First-principles data

r2SCAN+rVV10 predicts that PrTbH2I4 [P-6m2] has a distance to the next valence band of 0.31 eV.

r2SCAN+rVV10 predicts that barium orthothiophosphate (Ba₃P₂S₈) [P2₁/c] has a distance to the next valence band of 0.04 eV.

r2SCAN+rVV10 predicts that C₁₆H₈F₈I₄S₂ [P1̄] has a distance to the next valence band of 0.12 eV.

r2SCAN+rVV10 predicts that C₇H₉Cl₃GaN [P1̄] has a distance to the next valence band of 0.02 eV.

DFT (r2SCAN) predicts that magnesium iodate (Mg(IO₃)₂) [P2₁] has a distance to the next valence band of 0.00 eV.

DFT (r2SCAN) predicts that KNaV₂O₆ (potassium sodium vanadium oxide) [C2/c] has a distance to the next valence band of 0.00 eV.

r2SCAN+rVV10 predicts that C₇H₆N₄S [P1̄] has a distance to the next valence band of 0.03 eV.

r2SCAN+rVV10 predicts that Rb₃Cu₃P₂ (rubidium copper phosphide) [R3̄m] has a distance to the next valence band of 0.13 eV.